IrAl₃ (P6₃/mmc), (10-11) surface plane, terminated by Al over 2 Al
functional: r2SCAN
work function: 4.25 eV